According to r2SCAN+rVV10, monoclinic (P21/c) ZrO2 with Sn on 6.25% of the cation sites and uncompensated vacancies on 3.12% of the O sites (stress-free, one quasi-random Zr30Sn2O62 cell) (remark: not checked against measurements) has a smallest pseudocubic lattice constant of 5.093 Å, an intermediate-length cell edge in the pseudocubic setting of 5.243 Å and a longest edge of the pseudocubic cell of 5.281 Å.
At the r2SCAN level, Nd-doped, O-deficient tetragonal ZrO2 (P42/nmc) with Nd on 18.8% of cation sites and compensating vacancies on 4.69% of O sites (relaxed lattice parameters and positions (zero stress), one Zr26Nd6O61 SQS, no configurational averaging) (remark: not checked against measurements; the tetragonal cell is distorted, and is tetragonal only on average; nearer to cubic than to tetragonal) shows a smallest pseudocubic lattice constant of 5.192 Å, an intermediate-length cell edge in the pseudocubic setting of 5.202 Å and a longest edge of the pseudocubic cell of 5.216 Å.
According to r2SCAN+rVV10, Ca-doped, O-deficient tetragonal Hf0.5Zr0.5O2 (P42/nmc) with Ca on 6.25% of cation sites and compensating vacancies on 3.12% of O sites (relaxed lattice parameters and positions (zero stress), one Hf15Zr15Ca2O62 SQS, no configurational averaging) (remark: not checked against measurements; the tetragonal cell is distorted, and is tetragonal only on average) has a smallest pseudocubic lattice constant of 5.101 Å, an intermediate-length cell edge in the pseudocubic setting of 5.105 Å and a longest edge of the pseudocubic cell of 5.149 Å.
According to r2SCAN, monoclinic (P21/c) HfO2 with Sc on 6.25% of the cation sites and compensating vacancies on 1.56% of the O sites (clamped to the polar phase's (111) plane at -3% biaxial strain, in its own lowest orientation, one quasi-random Hf30Sc2O63 cell) (remark: not checked against measurements; the monoclinic phase is strongly distorted) has a smallest pseudocubic lattice constant of 5.024 Å, an intermediate-length cell edge in the pseudocubic setting of 5.152 Å and a longest edge of the pseudocubic cell of 5.323 Å.
According to LDA, monoclinic (P21/c) ZrO2 with Se on 6.25% of the anion sites (fully relaxed Zr32O60Se4 supercell) (remark: not checked against measurements) has a smallest pseudocubic lattice constant of 5.175 Å, an intermediate-length cell edge in the pseudocubic setting of 5.208 Å and a longest edge of the pseudocubic cell of 5.265 Å.
According to r2SCAN, Ba-doped, O-deficient tetragonal Hf0.5Zr0.5O2 (P42/nmc) with Ba on 6.25% of cation sites and compensating vacancies on 3.12% of O sites (relaxed lattice parameters and positions (zero stress), one Hf15Zr15Ba2O62 SQS, no configurational averaging) (remark: not checked against measurements; the tetragonal cell is distorted, and is tetragonal only on average) has a smallest pseudocubic lattice constant of 5.127 Å, an intermediate-length cell edge in the pseudocubic setting of 5.149 Å and a longest edge of the pseudocubic cell of 5.219 Å.
According to r2SCAN, the antipolar Pbca phase of HfO2 with Ca substituted on 3.12% of the cation sites and 1.56% of the O sites vacant for charge compensation (film constrained in plane to the (111) net of the polar phase, biaxially strained by -1%, own lowest-energy orientation, alloy modeled by one Hf31CaO63 SQS) (remark: not checked against measurements) has a smallest pseudocubic lattice constant of 5.001 Å, an intermediate-length cell edge in the pseudocubic setting of 5.066 Å and a longest edge of the pseudocubic cell of 5.224 Å.
According to PBEsol, non-polar orthorhombic (Pbcn) HfO2 with Fe on 18.8% of the cation sites and compensating vacancies on 4.69% of the O sites (stress-free, one quasi-random Hf26Fe6O61 cell) (remark: not checked against measurements) has a smallest pseudocubic lattice constant of 4.872 Å, an intermediate-length cell edge in the pseudocubic setting of 5.174 Å and a longest edge of the pseudocubic cell of 5.678 Å.
At the r2SCAN+rVV10 level, non-polar orthorhombic (Pbcn) ZrO2 with Sn on 25% of the cation sites (stress-free, one quasi-random Zr24Sn8O64 cell) (remark: not checked against measurements) shows a smallest pseudocubic lattice constant of 4.956 Å, an intermediate-length cell edge in the pseudocubic setting of 5.199 Å and a longest edge of the pseudocubic cell of 5.667 Å.
At the LDA level, tetragonal (P42/nmc) HfO2 with Al on 3.12% of the cation sites and Ta on 3.12% of the cation sites (stress-free, one quasi-random Hf30AlTaO64 cell) (remark: not checked against measurements; the tetragonal cell is distorted, and is tetragonal only on average) shows a smallest pseudocubic lattice constant of 4.996 Å, an intermediate-length cell edge in the pseudocubic setting of 4.998 Å and a longest edge of the pseudocubic cell of 5.106 Å.
According to r2SCAN+rVV10, monoclinic ZrO2, space group P21/c, doped with barium (6.25% of cation sites) and containing 3.12% compensating oxygen vacancies (film constrained in plane to the (001) net of the polar phase, biaxially strained by +2%, own lowest-energy orientation, alloy modeled by one Zr30Ba2O62 SQS) (remark: not checked against measurements) has a smallest pseudocubic lattice constant of 5.157 Å, an intermediate-length cell edge in the pseudocubic setting of 5.170 Å and a longest edge of the pseudocubic cell of 5.422 Å.
According to r2SCAN, lanthanum and tantalum co-doped Hf0.5Zr0.5O2, monoclinic P21/c polymorph, 6.25% and 6.25% of cation sites respectively (film constrained in plane to the (001) net of the polar phase, biaxially strained by -2%, own lowest-energy orientation, alloy modeled by one Hf14Zr14La2Ta2O64 SQS) (remark: not checked against measurements) has a smallest pseudocubic lattice constant of 4.987 Å, an intermediate-length cell edge in the pseudocubic setting of 5.185 Å and a longest edge of the pseudocubic cell of 5.442 Å.
At the r2SCAN level, polar orthorhombic (Pca21) HfO2 with Ba on 3.12% of the cation sites and compensating vacancies on 1.56% of the O sites (clamped to the polar phase's (111) plane at -3% biaxial strain, in its own lowest orientation, one quasi-random Hf31BaO63 cell) (remark: not checked against measurements) shows a smallest pseudocubic lattice constant of 4.980 Å, an intermediate-length cell edge in the pseudocubic setting of 5.034 Å and a longest edge of the pseudocubic cell of 5.199 Å.
According to PBEsol, Y-doped antipolar o-ZrO2 (Pbca), Y on 6.25% of cation sites, 1.56% compensating and 3.12% uncompensated V_O as fractions of O sites (relaxed lattice parameters and positions (zero stress), one Zr30Y2O61 SQS, no configurational averaging) (remark: not checked against measurements) has a smallest pseudocubic lattice constant of 5.035 Å, an intermediate-length cell edge in the pseudocubic setting of 5.083 Å and a longest edge of the pseudocubic cell of 5.246 Å.
According to r2SCAN+rVV10, monoclinic (P21/c) Hf0.5Zr0.5O2 with Ca on 3.12% of the cation sites and compensating vacancies on 1.56% of the O sites (clamped to the polar phase's (001) plane at +3% biaxial strain, in its own lowest orientation, one quasi-random Zr16Hf15CaO63 cell) (remark: not checked against measurements) has a smallest pseudocubic lattice constant of 5.105 Å, an intermediate-length cell edge in the pseudocubic setting of 5.196 Å and a longest edge of the pseudocubic cell of 5.411 Å.
At the r2SCAN+rVV10 level, monoclinic (P21/c) HfO2 with Zr on 25% of the cation sites, with the dopants filling adjacent cation planes in turn, normal to the polar phase's c axis (stress-free, Hf24Zr8O64 cell) shows a smallest pseudocubic lattice constant of 5.099 Å, an intermediate-length cell edge in the pseudocubic setting of 5.196 Å and a longest edge of the pseudocubic cell of 5.267 Å.